With DFT-r2SCAN, we obtain for PbRuO3 (I4/mcm) a magnetic moment of 0.38 μB/atom.

Calculations on CdNi3Sn4O12 (Im-3) with PBE+U yield a magnetic moment of 0.30 μB/atom.

With DFT-PBE, we obtain for CoCrSi2 (P21) a magnetic moment of 0.15 μB/atom.

Calculations on MnFePt (Fmm2) with RPBE yield a magnetic moment of 0.00 μB/atom.

With DFT-PBE, we obtain for LaCo2GeSi (P4/nmm) a magnetic moment of 0.06 μB/atom.

With DFT-r2SCAN, we obtain for AgSnFe2F9 (C2/c) a magnetic moment of 0.00 μB/atom.

With DFT (LDA), we obtain for BaFe2P2I2 (Immm) (uniaxial strain ε = +1% along [100]) a magnetic moment of 0.32 μB/atom.

Calculations on spinel V3O4 (+2.4% (001) biaxial strain) with MS2 yield a magnetic moment of 1.00 μB/atom.

Calculations on HfTiCoSi2 (I-4m2) with DFT-PBE yield a magnetic moment of 0.25 μB/atom.

Calculations on HfCu3O4 (P2/m) (1.5 GPa) with SCAN yield a magnetic moment of 0.13 μB/atom.

With revPBE, we obtain for FeNiCdZn (Pmm2) (-1.2% biaxial strain in the (001) plane) a magnetic moment of 0.76 μB/atom.

Calculations on LiCoO2 (LCO) (Fd-3m) with PBE+U yield a magnetic moment of 0.00 μB/atom.

With DFT-PBE, we obtain for Hf4Zr3Mn (Pmm2) a magnetic moment of 0.44 μB/atom.

With AM05, we obtain for La2FeTiO6 (P4/mmm) (6 GPa) a magnetic moment of 0.33 μB/atom.

With revTPSS, we obtain for Fe2CoNi3B6 (Amm2) a magnetic moment of 0.24 μB/atom.

With DFT-PBE, we obtain for Li2OsFeN6 (R-3) a magnetic moment of 0.01 μB/atom.